CuSbSe2 (Cmc21) | r2SCAN meta-GGA | volume: 25.0 Å³ per atom
VTi2Sr3N6 (P4/nmm), double counting: fixed, bands: pbesol, kelvin: 600 | PBEsol+DMFT at 600 K with a fixed double counting, paramagnetic | paramagnet's gap by DMFT: 0.0 eV | mass enhancement by DMFT: 3.42 | electronic heat capacity coefficient γ by DMFT, per formula unit: 30.5 mJ/(mol K²) | paramagnet's largest lasting local moment along one axis by DMFT: 0.83 μB | largest instantaneous local moment along one axis by DMFT: 1.71 μB